{"formula": "amorphous-phase In₂O₃", "case": "In atom (bonded to 5 O; 3.24 Å from the defect) at interstitial H (charge +1; as a hydroxyl; nearest metals In at 2.4 Å, In at 2.6 Å, In at 2.7 Å, In at 2.9 Å and In at 3.0 Å)", "xc": "DFT-r2SCAN", "remark": "such values missed their lab check, which had only other elements; a learned potential made the glass", "¹¹⁵In quadrupole coupling C_Q (eQV_zz/h) [MHz]": 198, "asymmetry parameter of the nuclear quadrupole interaction": 0.69}
{"formula": "amorphous indium zinc oxide with an atomic In:Zn ratio of 2:1", "case": "In atom (bonded to 6 O at 2.14 to 2.42 Å), defect-free quenched configuration #8", "xc": "LAK on r2SCAN geometries", "remark": "such values missed their lab check, which had only other elements; a learned potential made the glass", "¹¹⁵In quadrupole coupling C_Q (eQV_zz/h) [MHz]": 211}
{"formula": "amorphous mixed oxide of indium, gallium and zinc in the atomic proportions 3:2:1", "case": "In atom (bonded to 6 O; 2.88 Å from the defect) at interstitial H (charge -1; as a hydroxyl; nearest metals Ga at 2.5 Å, In at 2.7 Å, In at 2.9 Å, In at 2.9 Å and In at 3.0 Å)", "xc": "HSE06 on r2SCAN geometries", "remark": "such values missed their lab check, which had only other elements; a learned potential made the glass; it may ionize in a larger cell; metals trap two of the electrons, and in HSE06 such forms are almost never as stable as charge +1; includes a lasting rearrangement of the glass", "¹¹⁵In quadrupole coupling C_Q (eQV_zz/h) [MHz]": 325}
{"formula": "amorphous indium gallium oxide with an atomic In:Ga ratio of 2:1", "case": "In atom (bonded to 6 O; to 5 O without the defect; 3.72 Å from the defect) at an O vacancy with one H 4.4 Å away (charge +1; as H on metal; the missing O was bonded to 1 In and 2 Ga; the metals nearest to the vacant site are Ga at 2.1 Å, Ga at 2.5 Å, In at 2.7 Å, In at 3.1 Å and Ga at 3.2 Å)", "xc": "HSE06 on r2SCAN geometries", "remark": "such values missed their lab check, which had only other elements; a learned potential made the glass", "¹¹⁵In quadrupole coupling C_Q (eQV_zz/h) [MHz]": -201}
{"formula": "amorphous indium zinc oxide with an atomic In:Zn ratio of 5:1", "case": "In atom (bonded to 5 O at 2.07 to 2.15 Å), defect-free quenched configuration #3", "xc": "LAK on r2SCAN geometries", "remark": "such values missed their lab check, which had only other elements; a learned potential made the glass", "¹¹⁵In quadrupole coupling C_Q (eQV_zz/h) [MHz]": 190}
{"formula": "amorphous mixed oxide of indium, gallium and zinc in the atomic proportions 10:1:1", "case": "In atom (bonded to 5 O; 2.78 Å from the defect) at an O vacancy holding two H (charge +2; as one H on metal and a hydroxyl; the missing O was bonded to 3 In and 1 Ga; nearest metals Ga at 1.8 Å, In at 2.2 Å, In at 2.5 Å, In at 2.8 Å and In at 3.6 Å)", "xc": "HSE06 on r2SCAN geometries", "remark": "such values missed their lab check, which had only other elements; a learned potential made the glass; includes a lasting rearrangement of the glass; the sign means little, as η is near 1", "¹¹⁵In quadrupole coupling C_Q (eQV_zz/h) [MHz]": 141}